{"compound": "NaYbSe2", "space_group": "P63/mmc", "method": "r2SCAN+rVV10", "electronic density of states at the Fermi level N(EF) [per eV per atom]": 0.67}
{"compound": "Ga4 Mg6 Sr1", "space_group": "P6̄m2, #187", "method": "r²SCAN", "electronic density of states at the Fermi level N(EF) [per eV per atom]": 0.29}
{"compound": "Hf1 Ir2 Sn1", "space_group": "P6₃/mmc, #194", "method": "r²SCAN", "electronic density of states at the Fermi level N(EF) [per eV per atom]": 0.62}
{"compound": "Ca1 Co3 P2", "space_group": "C2/m, #12", "method": "r²SCAN", "electronic density of states at the Fermi level N(EF) [per eV per atom]": 0.34}